Q: What does HSE06 (partly with r²SCAN force constants) + T-matrix and Boltzmann transport give for an interstitial Zn atom in wurtzite AlN [P63mc] (q = +2, defect density 1×10²⁰ cm⁻³, without phonon-carrier scattering) (remark: the same calculation in r2SCAN missed its lab check on dopants that give free carriers; the defect's scattering is probably a little low)?
A: The κ_lat perpendicular to c at 300 K is 125 W/(m K) and the c-axis lattice thermal conductivity κL at 300 K is 112 W/(m K).

Q: What does HSE06 (partly with r²SCAN force constants) + T-matrix and Boltzmann transport give for an Al dopant on a Ge site in zinc-blende GeSi [F-43m] (ordered host, 1×10²⁰ defects per cm³ in charge state -1, excluding free-carrier scattering) (remark: the same calculation in r2SCAN missed its lab check on dopants that give free carriers; the real, disordered material conducts heat much less well)?
A: The κph at 300 K for a 20 nm phonon-boundary scattering length is 9.40 W/(m K), the κph at 300 K for a 100 nm phonon-boundary scattering length is 22.7 W/(m K) and the κph at 300 K for a 1000 nm phonon-boundary scattering length is 49.7 W/(m K).